InGaZnO4 quenched into the amorphous state at 270 K ps⁻¹, O atom (bonded to 4 In; 3.60 Å from the defect) at interstitial H (charge +1; as a hydroxyl; nearest metals Zn at 2.4 Å, In at 2.6 Å, Ga at 2.6 Å, In at 2.8 Å and In at 2.9 Å) by LAK on r2SCAN geometries (remark: such values missed their lab check; a learned potential made the glass) -> C_Q(¹⁷O) -3.53 MHz